Formula & Symmetry & Functional & Longitudinal speed of sound in a polycrystal [km/s] & Transverse speed of sound in a polycrystal [km/s] & Elastic Debye temperature [K] \\
\hline
V$_3$Fe$_4$Ga & Pmmm, No. 47 & DFT-PBEsol & 6.685 & 3.360 & 499.2 \\
Ni3PtSi4Ge4 & I4/mmm & DFT-PBEsol & 5.149 & 2.292 & 313.3 \\
LiCdHgGaTe$_4$ & I-4, No. 82 & PBEsol+D3(BJ) & 3.087 & 1.461 & 156.0 \\
Co$_7$Ge$_3$ & C2/m, No. 12 & DFT-PBEsol & 5.941 & 3.047 & 456.7 \\
W$_2$Ru$_2$Cu$_3$Ni & Fmmm, No. 69 & DFT-PBEsol & 5.139 & 2.275 & 326.4 \\
HfZr$_5$GaBi$_2$ & Amm2, No. 38 & DFT-PBEsol & 4.466 & 2.435 & 288.6 \\
K$_2$Rh$_2$Se$_3$S & Cm, No. 8 & DFT-PBEsol & 4.442 & 2.467 & 292.6 \\
Fe$_3$Ni$_2$ & Pmna, No. 53 & DFT-PBEsol & 5.869 & 2.992 & 449.0 \\